| compound | space group | system | method | remark | result |
|---|---|---|---|---|---|
| SnCo₄Mn₃ | I4/mmm | - | PBEsol+DMFT | - | maximum dynamically screened moment of a d shell in the paramagnetic state 3.518 μ_B; maximum instantaneous local moment of a d shell 3.675 μ_B |
| Ga₅CuZr₃ | P6̄2m | - | DFT-r2SCAN | - | N(E) within ~0.2 eV of E_F 0.628 states/eV per atom |
| Ga₂Al₂As₃Bi | R3m | - | DFT-PBEsol | - | volume 24.8 Å3/atom |
| Ga₆InAs₅Sb₂ | Imm2 | -2% biaxial strain parallel to (001) | DFT-PBEsol | - | calculated bandgap 0.00 eV |
| ordered In₀.₂₅Al₀.₇₅As₀.₂₅Sb₀.₇₅ | R3m | - | HSE12 | - | calculated minimum vertical band gap 0.656 eV |
| Ni₂ZrB₂ | I4/mmm | - | DFT-r2SCAN | - | mass density 7.431 g/cc; mean NN distance 2.090 Å; unit cell dimension a 3.433 Å; cell parameter along the c axis 8.730 Å; average distance from the Zr site to its 16 nearest neighbors 2.682 Å |
| GaBP₂ | P4̄m2 | under uniaxial strain of +1% in the [001] direction | WC | - | volume 15.8 Å3/atom |
| ZnNaSeH | R3̄m | - | rev-vdW-DF2 | - | E_form -0.57 eV/atom |
| In₄AuPd₂ | C2/m | - | DFT-r2SCAN | doubtful: the k-mesh, or the interpolation on it, may be too coarse; without LO-TO splitting | highest-frequency Γ mode without LO–TO splitting 164 cm^-1 |
| Ti2GaSb3 | P-4m2 | - | DFT-r2SCAN | - | mass density 7.239 g/cc; mean NN distance 2.825 Å; unit cell dimension a 3.820 Å; cell parameter along the c axis 8.342 Å; average distance from the Ti site to its 9 nearest neighbors 2.899 Å |
| HfCaN₂ | I4̄2d | - | AM05 | - | CBM effective mass 0.49 mₑ |
| AgYGaSn | Pmmm | - | MACE-MPA-0 (machine-learned potential) | without LO-TO splitting | highest-frequency Γ mode without LO–TO splitting 167 cm^-1 |